Computed values

compound; space group; theory; shear modulus [GPa]; Young's modulus [GPa]
CrNb₃O₆; P1; r2SCAN+U; 88; 231
monoclinic Cr₅Te₈; -; r2SCAN meta-GGA; 24; 61